Computed values

Mn5Ti(PO4)6 [P1] was studied in r2SCAN+U (remark: the magnetic order is undecided), where its maximum local magnetic moment equals 4.23 μB, its volume magnetization μ0M equals 0.35 T and its energy of the lowest non-ferromagnetic order relative to the ferromagnetic state equals -2 meV per magnetic atom. Within r²SCAN, HfMnNi4 [F-43m] is found to have a maximum local magnetic moment of 3.92 μB, a volume magnetization μ0M of 0.76 T, a magnitude of the spin polarization at the Fermi level of 54 % and an energy of the lowest non-ferromagnetic order relative to the ferromagnetic state of 88 meV per magnetic atom.